First-principles data

| crystal | space group | case | method | calculated energy gap [eV] | observed |
|---|---|---|---|---|---|
| hexagonal Sc3Pt2Sn3 | P-62m, no. 189 | - | HSE06 hybrid DFT | 0.00 | - |
| Cs2PdO2 | Cmc21 | - | HSE06 hybrid DFT | 2.44 | - |
| hexagonal Cu6MgAl | P-6m2, no. 187 | keeping the Cu6ZnAl lattice | HSE06 hybrid DFT | 0.00 | - |
| rhombohedral magnesium selenide | R3m, no. 160 | - | SCAN+rVV10 | 3.33 | MgSe (zincblende, F-43m): band gap = 4.0 eV |